Simulation summary

We ran HSE06 hybrid DFT on ZrO$_{2}$:Sn (18.8 cat%) in the monoclinic P21/c phase (zero external stress, random alloy modelled by one Zr$_{26}$Sn$_{6}$O$_{64}$ SQS) (remark: not checked against measurements) and found that its calculated bandgap energy (counting any defect levels) is 5.13 eV.
We ran r²SCAN+rVV10 on layered h-Al$_{0.67}$Sc$_{0.33}$N (constrained flat) with 12.5 cat.% Mg and charge-compensating nitrogen vacancies (4.17% of N sites) (zero external stress, random alloy modelled by one Al$_{26}$Sc$_{16}$Mg$_{6}$N$_{46}$ SQS) (remark: the same calculation in HSE06 missed its lab check) and found that its calculated bandgap energy (counting any defect levels) is 0.79 eV.
When polar o-phase (Pca21) ZrO$_{2}$ containing uncompensated O vacancies at a site concentration of 3.12% (Zr$_{32}$O$_{62}$ supercell, +2% biaxial strain in the (001) film plane) is calculated with r²SCAN+rVV10 (remark: not checked against measurements), the calculated bandgap energy (counting any defect levels) is 1.53 eV.
When tetragonal (P42/nmc) ZrO2 with Ti on 6.25% of the cation sites (clamped to the polar phase's (001) plane at 0% biaxial strain, in its own lowest orientation, one quasi-random Zr30Ti2O64 cell) is calculated with DFT-LDA (remark: not checked against measurements), the calculated bandgap energy (counting any defect levels) is 3.45 eV.
We ran HSE06 on r²SCAN+rVV10 geometries on the 180° polarization domain wall on the (100) plane of orthorhombic Hf$_{0.75}$Zr$_{0.25}$O$_{2}$ (space group No. 29, Pca2_1) (with the tetragonal pattern kept and the polar layers in register, cations ordered with one Zr in each 12-atom cell) (remark: not checked against measurements) and found that its calculated bandgap energy (of a single domain, on the supercell's k-mesh) is 5.82 eV, its calculated bandgap energy (with the walls, on the supercell's k-mesh) is 5.61 eV, its upward shift of the valence band top from its single-domain position is 0.12 eV and its CBM relative to the single-domain CBM is -0.09 eV.
When Mg-doped rocksalt ZnO with 16.7% of the cation sites substituted (zero external stress, random alloy modelled by one Zn$_{40}$Mg$_{8}$O$_{48}$ SQS) is calculated with HSE06 on r²SCAN+rVV10 geometries (remark: this method missed its lab check), the calculated bandgap energy (counting any defect levels) is 3.16 eV.
When perovskite-phase SrTiO$_{3}$ with Ba occupying 3 of the Sr sites in 4 formula units (lowest arrangement found, (110) film at 0% biaxial strain, space group Pm) is calculated with DD-PBE0 on r²SCAN+rVV10 geometries (remark: not checked against measurements; for one orientation of the dopants), the calculated bandgap energy is 3.75 eV.
We ran HSE06 on r²SCAN+rVV10 geometries on yttrium-doped tetragonal Hf$_{0.5}$Zr$_{0.5}$O$_{2}$ (space group P42/nmc) with Y on 6.25% of its cation sites and compensating vacancies on 1.56% of its O sites (Hf$_{15}$Zr$_{15}$Y$_{2}$O$_{63}$ SQS supercell, one configuration, matched to the polar phase's (001) plane at -2% biaxial strain, own lowest-energy orientation) (remark: not checked against measurements) and found that its calculated bandgap energy (counting any defect levels) is 5.70 eV.
When Be-substituted wurtzite ZnO (4.17% cation-site substitution) (zero pressure, single Zn$_{46}$Be$_{2}$O$_{48}$ SQS realization, lowest switching path found with all atoms free to move independently, 48 f.u.) is calculated with HSE06 on r²SCAN+rVV10 geometries, the calculated bandgap energy (at the transition state) is 2.69 eV.
When Al-doped monoclinic HfO$_{2}$ (P21/c) with Al on 6.25% of cation sites and charge-compensating vacancies on 1.56% of O sites (Hf$_{30}$Al$_{2}$O$_{63}$ SQS supercell, one configuration, matched to the polar phase's (111) plane at +1% biaxial strain, own lowest-energy orientation) is calculated with HSE06 on r²SCAN+rVV10 geometries (remark: not checked against measurements; the monoclinic phase is strongly distorted), the calculated bandgap energy (counting any defect levels) is 5.85 eV.
When B-substituted wurtzite AlN (8.33% cation-site substitution) ((0001) layer biaxially strained by +3%, one Al$_{44}$B$_{4}$N$_{48}$ quasirandom cell, no configurational averaging) is calculated with r²SCAN+rVV10 (remark: the same calculation in HSE06 missed its lab check), the calculated bandgap energy (counting any defect levels) is 4.35 eV.
When perovskite-type CaHfO$_{3}$ (coherently strained (001) film, biaxial ε$_{∥}$ = -1%, P21/m symmetry) is calculated with HSE06 on r²SCAN+rVV10 geometries (remark: not checked against measurements), the calculated bandgap energy is 6.17 eV.
We ran optB86b-vdW on parallel-stacked bilayer H-MoTe$_{2}$ (AbA BcB) (in-plane lattice strained +2% along both axes, site letters run upward, cations lowercase and anions uppercase) (remark: not checked against measurements) and found that its calculated bandgap energy is 0.71 eV.
When (Sc,Nb)-codoped ZrO$_{2}$ in the non-polar Pbcn phase, with Sc on 12.5% and Nb on 12.5% of cation sites (zero external stress, random alloy modelled by one Zr$_{24}$Sc$_{4}$Nb$_{4}$O$_{64}$ SQS) is calculated with r2SCAN meta-GGA (remark: not checked against measurements), the calculated bandgap energy (counting any defect levels) is 4.08 eV.
When perovskite-phase CaTiO$_{3}$ with Sn occupying 4 of the Ti sites in 8 formula units (single SQS, zero stress, space group P1) is calculated with DD-PBE0 on r²SCAN+rVV10 geometries (remark: not checked against measurements), the calculated bandgap energy is 5.03 eV.
When Mg-doped anatase TiO$_{2}$ with 1 Mg substituting for Ti and 1 oxygen vacancy per 12 formula units (most stable configuration found, fully relaxed cell, P1 symmetry) is calculated with DFT (PBEsol) (remark: not checked against measurements), the calculated bandgap energy is 2.59 eV.